Calculated properties

According to PBEsol, randomly located carbon interstitial defects (C_i) in RhAl (Pm-3m) (6.1 defects per 100 lattice sites) (remark: a cell changed shape, which a film might not allow) has a typical C–C NN distance of 3.49 Å, a typical interatomic distance from carbon to the closest aluminum atom of 1.93 Å, a typical interatomic distance from carbon to the closest rhodium atom of 2.06 Å, a typical Al–Al NN distance of 2.89 Å, a typical interatomic distance from aluminum to the closest rhodium atom of 2.55 Å and a typical Rh–Rh NN distance of 2.90 Å.

According to PBEsol, a-WC (generated by melt quenching) (remark: some light atoms bonded to each other; a learned potential made the glass) has a characteristic distance from C to its nearest C neighbour of 2.54 Å, a typical nearest-neighbor distance d_NN from C sites to W atoms of 2.08 Å and a characteristic distance from W to its nearest W neighbour of 2.76 Å.

At the PBEsol level, randomly located carbon interstitial defects (C_i) in W (Im-3m) (6.0 defects per 100 lattice sites) shows a typical C–C NN distance of 4.02 Å, a typical interatomic distance from carbon to the closest tungsten atom of 1.96 Å and a typical W–W NN distance of 2.67 Å.

According to PBEsol, randomly located carbon interstitial defects (C_i) in Ir (Fm-3m) (5.8 defects per 100 lattice sites) has a typical C–C NN distance of 3.59 Å, a typical interatomic distance from carbon to the closest iridium atom of 2.02 Å and a typical Ir–Ir NN distance of 2.66 Å.

At the PBEsol level, randomly placed C atoms on N sites in ZrN (Fm-3m) (12.0 per 100 lattice sites, or 24% of the N sites) shows a typical C–C NN distance of 3.25 Å, a typical interatomic distance from carbon to the closest nitrogen atom of 3.23 Å, a typical interatomic distance from carbon to the closest zirconium atom of 2.27 Å, a typical N–N NN distance of 3.21 Å, a typical interatomic distance from nitrogen to the closest zirconium atom of 2.28 Å and a typical Zr–Zr NN distance of 3.22 Å.

According to PBEsol, randomly distributed C vacancies in TaC (Fm-3m) (c = 2.9/100 per lattice site, or 6% relative to C sites only) has a typical C–C NN distance of 3.12 Å, a typical interatomic distance from carbon to the closest tantalum atom of 2.20 Å and a typical Ta–Ta NN distance of 3.09 Å.

At the PBEsol level, randomly located carbon interstitial defects (C_i) in Rh (Fm-3m) (12.0 defects per 100 lattice sites) shows a typical C–C NN distance of 2.92 Å, a typical interatomic distance from carbon to the closest rhodium atom of 1.95 Å and a typical Rh–Rh NN distance of 2.62 Å.

At the PBEsol level, C randomly substituted for Si in WSi2 (I4/mmm) (c = 12.2/100 per lattice site, or 18% relative to Si sites only) (remark: the lattice partly rebuilt itself on relaxing; a cell changed shape, which a film might not allow; some light atoms bonded to each other) shows a typical C–C NN distance of 3.05 Å, a typical interatomic distance from carbon to the closest tungsten atom of 2.18 Å, a typical interatomic distance from carbon to the closest silicon atom of 2.04 Å, a typical W–W NN distance of 3.04 Å, a typical interatomic distance from tungsten to the closest silicon atom of 2.55 Å and a typical Si–Si NN distance of 2.53 Å.